cubic carbon (Fd$\bar{3}$m), perfect 60° dislocation with an interstitial H at its core,, Burgers vector 1/2⟨110⟩, line along ⟨110⟩, glide plane (111), core structure: glide set, with a 5/7 ring and its core atoms paired along the line, one defect per 10.1 Å of line
functional: DFT (r2SCAN)
remark: this method missed its lab check in Si
binding energy to the dislocation in charge state 0 (positive = attractive): 4.09 eV
binding energy to the dislocation in charge state +1 (positive = attractive): 3.30 eV
binding energy to the dislocation in charge state -1 (positive = attractive): 5.01 eV

isolated Co adatom on Al(111) with 25% Pd in the top layer
functional: r2SCAN+rVV10
remark: this method missed its lab check on metal adatoms; functionals disagree on its spin; the added element's arrangement is assumed; one such structure, met by chance
adsorption energy from the free atom, once it has entered or rearranged the surface: -4.596 eV

CH4 adsorbed on Al-terminated γ-TiAl(110) precovered with 4.4 Al(CH3) per nm², 1.37 nm² cell
functional: optB88-vdW//rev-vdW-DF2
remark: the same calculation in rev-vdW-DF2 missed its lab check on clean surfaces
adsorbate binding energy (negative = attractive): -0.21 eV
ΔE$_{ads}$ relative to the clean surface (positive = weaker adsorption): -0.07 eV

hafnium silicate model compound SiF$_{3}$-OHf(OH)$_{3}$ undergoing Si–O cleavage by HF in aqueous medium, with 3 extra explicit water molecules and 1 M etchant, via an associative route
functional: ωB97M-V/SMD//B3LYP-D4
remark: this method missed its lab check; includes the metal's uptake of water; the metal may hold too few waters; forms with a further bridge, which can be much lower, were left out
Gibbs energy change ΔG for forming the prereaction complex from the separated reactants at 25 °C: -55.4 kJ mol⁻¹
Gibbs free energy of the first transition state (Si-F bond formation) relative to the separated reactants at 25 °C: -46.7 kJ mol⁻¹
relative free energy ΔG of the adduct IM1 at 25 °C (separated reactants taken as zero): -73.1 kJ mol⁻¹
Gibbs free energy change from the isolated reactants to the second transition state (involving 2 H transfers) at 25 °C: -29.8 kJ mol⁻¹
ΔG of the second intermediate vs. separated reactants (adduct, 25 °C): -50.5 kJ mol⁻¹
Gibbs energy ΔG of transition state 3 (silicon–oxygen bond formation) at 25 °C with respect to the reactants at infinite separation: -35.9 kJ mol⁻¹

monoclinic gallium(III) oxide, Li–C complex ($\mathrm{Li_{Ga}}$–$\mathrm{C_{O}}$), charge +2, at a 6-fold site of Ga, 3-fold site of O and a 4-fold site of O, C1 symmetry, atom: the defect's Li, with 4 O and 1 C as neighbours
functional: DFT (r2SCAN)
remark: the structure may be metastable in r2SCAN
Einstein wavenumber ν̃_E in the stiffest direction with the remaining atoms held fixed: 583 1/cm
Einstein-oscillator wavenumber ν̃_E for one atom vibrating along its second-stiffest axis in an otherwise rigid lattice: 549 1/cm
single-atom vibrational frequency in the softest direction with all other atoms frozen: 332 1/cm

tetragonal copper dialuminide (I4/mcm), Nb diffusing by the vacancy mechanism, occupying the Al lattice site, associated with a missing Al atom
functional: DFT (r2SCAN)
remark: not checked against measurements; activation energies built on it missed their lab check
migration barrier within the (110) plane: 1.70 eV
upper bound on the migration barrier for three-dimensional diffusion: 3.22 eV
energy of the highest solute–vacancy exchange transition state above the lowest-energy solute–vacancy pair: 1.70 eV

6-fold site of α-AlF$_{3}$(01$\bar{1}$2), reaction Al* + 3 F* + 2 Al(CH3)3(g) → Al vacancy + 3 AlF(CH3)2(g) at a top Al atom (originally bonded to 6 F), simulation cell with a 1.92 nm² cross-section parallel to the surface
functional: ωB97M-V//r2SCAN+rVV10
remark: r2SCAN+rVV10 missed its lab check on which materials etch
ΔE$_{rxn}$ per atom removed (overall reaction): 4.96 eV

amorphous In-Ga-Zn oxide (In:Ga:Zn = 1:1:2), Zn atom (bonded to 5 O; 3.30 Å from the defect) at an O vacancy (charge 0; the missing O was bonded to 2 Ga and 1 Zn; nearest metals Zn at 1.5 Å, Ga at 1.8 Å, Ga at 2.1 Å, Zn at 3.1 Å and Zn at 3.3 Å)
functional: HSE06 on r2SCAN geometries
remark: such values missed their lab check; a learned potential made the glass; includes a lasting rearrangement of the glass
⁶⁷Zn NMR quadrupolar coupling parameter C_Q: 27.5 MHz

tetragonal rutile tin dioxide, Ta–Ga complex ($\mathrm{Ta_{Sn}}$–$\mathrm{Ga_{Sn}}$), charge +1, spin 1/2, about Cs symmetry, nucleus: Sn with 6 O at 2.05 to 2.09 Å, 4.73 Å from the atom with the most spin, mean of 2 alike
functional: DD-PBE0 on HSE06 geometries
remark: the isotropic part lacks core polarization
isotropic ¹¹⁹Sn hyperfine coupling constant A$_{iso}$: 19.3 MHz
axial component b of the tin-119 hyperfine tensor (A∥ = A$_{iso}$ + 2b): -1.09 MHz

hydroxylated m-HfO$_{2}$($\bar{1}$11) with 2.3 terminal and 2.3 bridging OH groups per nm², band of the Hf-O stretch of OH bonded to two Hf (the lower in wavenumber of 2 such; one mode per cell) at the reacting site after the step O-H* + HfCl4 → O-HfCl3* + HCl, cell covering 1.3 square nanometres
functional: DFT-PBEsol
remark: not checked against measurements; the product may have lower forms; less sure, as it couples to atoms that were held; rough, from few k-points
infrared band strength per cell, summed over the two in-plane axes: 97 km/mol

wurtzite ZnO(10$\bar{1}$0) face after fluorination to 11.9 F atoms per nm², S atom (bonded to H and C, and to Zn of the surface) of intact adsorbed EtSH, at a coverage of 0.75/nm²
functional: PBEsol ΔSCF on r2SCAN+rVV10 geometries
remark: its lab check passed, but had no case like this; the surface is metastable, as it has a lower form; a bond of the surface opens
S 2p3/2 binding energy (referenced to the vacuum level of the adsorbate-free surface, calibrated to one measured line): 170.73 eV

cubic silicon carbide (F$\bar{4}$3m), under [100] uniaxial compressive stress
functional: DFT (r2SCAN)
ε$_{trans}$ along [010] at ε$_{axial}$ = −0.8%: 0.2 %
ε$_{trans}$ along [010] at ε$_{axial}$ = −2%: 0.5 %
ε$_{trans}$ along [010] at ε$_{axial}$ = −4%: 1.1 %
ε$_{trans}$ along [010] at ε$_{axial}$ = −6%: 1.7 %
ε$_{trans}$ along [010] at ε$_{axial}$ = −8%: 2.4 %
ε$_{trans}$ along [010] at ε$_{axial}$ = −10%: 3.1 %

TS2 of Ge–Sn bond oxidation by H$_{2}$O$_{2}$(aq), GeF$_{3}$–SnH$_{3}$ model cluster of GeSn, 3 further explicit waters, etchant at 1 mol/L, multistep oxidation; at this point: Sn-O forms, Ge-Sn breaks and Ge-O breaks
functional: ωB97M-V/SMD//B3LYP-D4
Ge-Sn Wiberg bond order (bond to the leaving group): 0.46
IAO atomic charge at the Ge centre: 1.16 e
IAO charge on the leaving Sn: 0.93 e

diamond (Fd-3m) with Ga on 1.56% of the C sites (2.8×10²¹ cm⁻³), periodic array of neutral dopants, at the undoped r2SCAN lattice, no spin-orbit coupling
functional: LAK on r2SCAN geometries
remark: not checked against measurements; its carriers are neither clearly free nor bound; the valence band edge is ill-defined
computed centre of gravity of the minority-spin impurity band in the band gap above the top of the valence band: 0.32 eV
computed E$_{bottom}$(in-gap impurity band, minority spin) − E$_{VBM}$: 0.05 eV
computed height of the minority-spin in-gap dopant band top above the VB edge: 0.74 eV
minority-spin (↓) in-gap IB filling: 72 %
weight of the minority-spin in-gap impurity states on the Ga site: 21 %
proportion of the impurity-induced minority-spin gap states on the gallium atom's nearest neighbours: 30 %

β-Si$_{3}$N$_{4}$(10$\bar{1}$0) with 4.5 NH$_{2}$/nm² and 4.5 NH/nm², band of the symmetric N-H stretch of hydrogen-bonded NH2 bonded to Si (one mode per cell) at the reacting site after the step N-H* + HfCl4 → N-HfCl3* + HCl, cell covering 1.3 square nanometres
functional: r2SCAN+rVV10
remark: such values missed their lab check in r2SCAN+rVV10; the product may have lower forms
harmonic wavenumber: 3450 1/cm
harmonic freq. (deuterated, H → D): 2495 1/cm

gaseous GeH2(SMe2), name: (dimethyl sulfide)dihydridogermanium
functional: binary-encounter-Bethe (BEB) theory on G0W0 levels//ωB97X-D3(BJ)
remark: not checked against measurements
electron energy at the ionization cross section maximum: 60 eV

Ru(0001) surface with a 1/4 ML p(2×2) oxygen adlayer in hcp hollow sites, Si atom (in a molecule with no bond to the surface; bonded to O and 3 C) of intact adsorbed SiMe3(OMe), at a coverage of 0.99/nm²
functional: r2SCAN ΔSCF on r2SCAN+rVV10 geometries
remark: its lab check passed, but had no case like this; the hole is probably overscreened in this small cell
E$_{B}$(Si 2p3/2) (E$_{F}$ = 0, calibrated to one experimental line): 100.99 eV

IrCl3 adsorbed on Ir(111) precovered with 7.8 CH3 per nm², 1.03 nm² cell
functional: rev-vdW-DF2
remark: this method missed its lab check on clean surfaces; it may split as it lands
ΔE$_{ads}$ relative to the clean surface (positive = weaker adsorption): 2.31 eV

the gas-phase dissociative electron attachment e⁻ + CrCp(NH2) → CrCp + NH2⁻
functional: r2SCAN-D4//ωB97X-D3(BJ)
remark: not checked against measurements
thermochemical threshold E$_{th}$(0 K): 3.20 eV

reaction TiF4(g) + N2H4(g) → TiN(s) + 1/2 N2(g) + 4 HF(g)
functional: optB88-vdW//rev-vdW-DF2
remark: this method missed its lab check, putting depositions too far uphill
reaction energy without zero-point or thermal corrections: 1.78 eV
Gibbs free energy of reaction at 200 °C and 1 bar partial pressure of each gas: 0.09 eV
Gibbs free energy of reaction at 300 °C and 1 bar partial pressure of each gas: -0.21 eV
Gibbs free energy of reaction at 400 °C and 1 bar partial pressure of each gas: -0.53 eV

germanium, N–Al complex ($\mathrm{N_{Ge}}$–$\mathrm{Al_{Ge}}$), at the measured lattice, charge -2, Cs symmetry, local vibrational mode: the 5th highest of 5, mainly a stretch of Ge-Al
functional: DFT (r2SCAN)
remark: the cell may be too small
KE(defect Al)/KE(mode): 0.56
kinetic energy distribution (KED) fraction for one germanium atom 2.48 Å from the defect's aluminum: 0.31
displacement angle θ relative to ⟨110⟩ (defect Al): 17 deg

diamond (Fd-3m) with 1.56% of the C atoms replaced by Al (2.8×10²¹ cm⁻³), periodic charge-neutral doping, pristine r2SCAN lattice constants, SOC not included
functional: DFT (r2SCAN)
remark: not checked against measurements; its carriers are neither clearly free nor bound
doping-induced energy shift of the lowest sublevel of the split minority-spin conduction band minimum: 0.030 eV
minority-spin spectral weight of the lowest CBM sublevel: 45 %
energy shift on doping of the second-lowest component of the split conduction band minimum in the minority-spin channel: 0.129 eV
spectral weight of the next-to-lowest minority-spin level formed by the splitting of the bottom of the conduction band: 48 %

2H-MoS$_{2}$ (P63/mmc) substitutionally doped with rhenium to 5.8×10²⁰ cm⁻³ (3.12% of the molybdenum sites), bulk layered host at its undoped r2SCAN+rVV10 lattice constants, regularly spaced neutral dopants, without spin-orbit effects
functional: TASK on r2SCAN+rVV10 geometries
remark: not checked against measurements; the mass is rough, as the band is strongly mixed
ratio of doped to pristine band group velocity at the Fermi level, with supercell folding corrected for: 0.94

reaction Ta((CH3)3CN)(N(CH3)2)* → Ta(N(CH3)2)* + (CH3)3CN* on Al-terminated Al3Ta(110) precovered with 17.2 Al per nm², 1.4 nm² of surface per periodic cell
functional: optB88-vdW//rev-vdW-DF2
remark: the same calculation in rev-vdW-DF2 missed its lab check on clean surfaces' barriers; the surface itself rearranges; the barrier may be too high, as the path starts above the reactants' lowest state; the saddle has no imaginary mode on a rigid slab; a lower path, on which other bonds change too, may exist
activation energy from the adsorbed reactant: 0.75 eV